First-principles data

## monoclinic zirconium oxide, Nb<sub>Zr</sub>–F<sub>O</sub> center, most stable geometry for each charge state
DFT-r2SCAN results
remark: the supercell may bias an open shell's anisotropy; not checked against measurements
slope of the formation energy with tensile biaxial strain in the (001) plane (charge 0): 10 meV/%
slope of the formation energy with tensile strain under uniaxial stress along [100] (charge 0): -22 meV/%

## α-quartz silicon(IV) oxide [P3<sub>2</sub>21], Li<sub>i</sub>–Ga<sub>Si</sub> center, most stable geometry for each charge state
DD-r2SCAN results
remark: the supercell may bias an open shell's anisotropy; not checked against measurements
slope of the formation energy with tensile biaxial strain in the (001) plane (charge +1, Fermi level at the valence band top): -65 meV/%
slope of the formation energy with tensile strain under uniaxial stress along [100] (charge +1, Fermi level at the valence band top, minimum over orientations): -42 meV/%
slope of the formation energy with tensile strain under uniaxial stress along [100] (charge +1, Fermi level at the valence band top, maximum over orientations): -5 meV/%

## alpha-aluminium oxide, H<sub>i</sub>–Zn<sub>Al</sub> center, most stable geometry for each charge state
DD-r2SCAN results
remark: the supercell may bias an open shell's anisotropy; not checked against measurements
slope of the formation energy with tensile biaxial strain in the (001) plane (charge +2, Fermi level at the valence band top): -146 meV/%
slope of the formation energy with tensile strain under uniaxial stress along [100] (charge +2, Fermi level at the valence band top, minimum over orientations): -65 meV/%
slope of the formation energy with tensile strain under uniaxial stress along [100] (charge +2, Fermi level at the valence band top, maximum over orientations): -45 meV/%

## hafnium dioxide (HfO<sub>2</sub>) [Pca2<sub>1</sub>], Sr<sub>Hf</sub>–Sr<sub>Hf</sub> center, most stable geometry for each charge state
DFT-r2SCAN results
remark: the supercell may bias an open shell's anisotropy; not checked against measurements
slope of the formation energy with tensile biaxial strain in the (001) plane (charge -1, Fermi level at the valence band top): -457 meV/%
slope of the formation energy with tensile strain under uniaxial stress along [100] (charge -1, Fermi level at the valence band top): -100 meV/%

## rock-salt magnesium monoxide, V<sub>Mg</sub>–Sc<sub>Mg</sub> center, most stable geometry for each charge state
DD-r2SCAN results
remark: the supercell may bias an open shell's anisotropy; not checked against measurements
slope of the formation energy with tensile biaxial strain in the (001) plane (charge 0, minimum over orientations): -114 meV/%
slope of the formation energy with tensile biaxial strain in the (001) plane (charge 0, maximum over orientations): -64 meV/%
slope of the formation energy with tensile strain under uniaxial stress along [110] (charge 0, minimum over orientations): -54 meV/%
slope of the formation energy with tensile strain under uniaxial stress along [110] (charge 0, maximum over orientations): -26 meV/%

## cubic yttrium(III) oxide [Ia-3], Sc<sub>Y</sub>, most stable geometry for each charge state
DFT-HSE06 results
remark: the supercell may bias an open shell's anisotropy; not checked against measurements
slope of the formation energy with tensile biaxial strain in the (001) plane (charge +1, Fermi level at the valence band top, minimum over orientations): 26 meV/%
slope of the formation energy with tensile biaxial strain in the (001) plane (charge +1, Fermi level at the valence band top, maximum over orientations): 95 meV/%
slope of the formation energy with tensile strain under uniaxial stress along [110] (charge +1, Fermi level at the valence band top, minimum over orientations): 4 meV/%
slope of the formation energy with tensile strain under uniaxial stress along [110] (charge +1, Fermi level at the valence band top, maximum over orientations): 44 meV/%

## monoclinic gallia, Li<sub>i</sub>–Be<sub>Ga</sub> center, most stable geometry for each charge state
DD-r2SCAN results
remark: the supercell may bias an open shell's anisotropy; not checked against measurements
slope of the formation energy with tensile biaxial strain in the (001) plane (charge +1, Fermi level at the valence band top): 32 meV/%
slope of the formation energy with tensile strain under uniaxial stress along [100] (charge +1, Fermi level at the valence band top): -79 meV/%

## cubic calcium difluoride, H<sub>i</sub>–Na<sub>Ca</sub> center, most stable geometry for each charge state
DFT-r2SCAN results
remark: the supercell may bias an open shell's anisotropy; not checked against measurements
slope of the formation energy with tensile biaxial strain in the (001) plane (charge +1, Fermi level at the valence band top, minimum over orientations): -142 meV/%
slope of the formation energy with tensile biaxial strain in the (001) plane (charge +1, Fermi level at the valence band top, maximum over orientations): -4 meV/%
slope of the formation energy with tensile strain under uniaxial stress along [110] (charge +1, Fermi level at the valence band top, minimum over orientations): -65 meV/%
slope of the formation energy with tensile strain under uniaxial stress along [110] (charge +1, Fermi level at the valence band top, maximum over orientations): 1 meV/%

## sinoite (disilicon dinitride oxide), P<sub>Si</sub>–Al<sub>Si</sub> center, most stable geometry for each charge state
DD-r2SCAN results
remark: the supercell may bias an open shell's anisotropy; not checked against measurements
slope of the formation energy with tensile biaxial strain in the (001) plane (charge +1, Fermi level at the valence band top): 18 meV/%
slope of the formation energy with tensile strain under uniaxial stress along [100] (charge +1, Fermi level at the valence band top): 3 meV/%